| compound | space group | case | theory | result |
|---|---|---|---|---|
| orthorhombic Bi$_2$SiO$_5$ | Cmc2$_1$, no. 36 | -2% uniaxial deformation along [100] | GGA-PBEsol | volume per atom 14 A^3/atom |
| Mg3TaNb2N6 | C2/m | - | r2SCAN meta-GGA | electronic density of states near the Fermi level (within about 0.4 eV) 0.324 states/eV per atom; mixing enthalpy with respect to R-3m MgTaN$_2$ and R-3m MgNbN$_2$ -5.169 meV/atom |
| scheelite LuNbO4 | I41/a | - | r2SCAN meta-GGA | volume per atom 12 A^3/atom |
| Na2CuPS4 | I-4 | - | r2SCAN meta-GGA | static ε$_r$ 13 |